Calculations on zinc-blende SiGe (110) (7.9 Å film, hydrogen-capped) with HSE06@PBE yield an electron affinity of 3.07 eV.
Calculations on monoclinic NaBiO2 (001) in P21/m (19.4 Å film) with HSEsol (remark: doubtful: the cells may differ in a second way, such as a distortion that only some of them made, so their differences needn't come from the stated change) yield an electron affinity of 1.94 eV.
With LAK, we obtain for rhombohedral Al2AsSb (11-20) in R3m (6.3 Å film) an electron affinity of 4.83 eV.
Calculations on a sheet of MoS2 (under +1.2% of biaxial strain in its plane) with LDA yield an electron affinity of 4.54 eV.
Calculations on monoclinic SnGeO4 (001) in P2/c (10.1 Å film) with PBE yield an electron affinity of 6.63 eV.
Calculations on CuPt-ordered InGaSb2 (11-20) in R3m (8.9 Å film) with PBE+D4 yield an electron affinity of 3.83 eV.
With PBE, we obtain for the (001) surface of AgReO4 in I41/a (11.6 Å film) an electron affinity of 5.19 eV.
Calculations on orthorhombic Ga3PSb2 (100) in Imm2 (4.2 Å film) with PBEsol yield an electron affinity of 3.85 eV.
Calculations on tetragonal KO4I (001) in I41/a (13.0 Å film) with PBE yield an electron affinity of 5.41 eV.
Calculations on rhombohedral Zn5Se2Te3 (11-20) in R3m (8.5 Å film) with PBE yield an electron affinity of 3.72 eV.
Calculations on a sheet of orthorhombic WMoTe4 in Pmma (1 layer) with LDA yield an electron affinity of 3.95 eV.
Calculations on a sheet of rhombohedral WSSe in R3m (1 layer) with WC (remark: doubtful) yield an electron affinity of 3.40 eV.